DFT results

Crystal & Symmetry & Method & ρ [g/cm3] & Atomization energy per atom [eV atom⁻¹] & Density of states at the Fermi energy [per eV per atom] \\
\hline
monoclinic Zr$_{13}$N$_{14}$ & C2/m, no. 12 & r2SCAN & 6.44 & 7.06 & 0.281 \\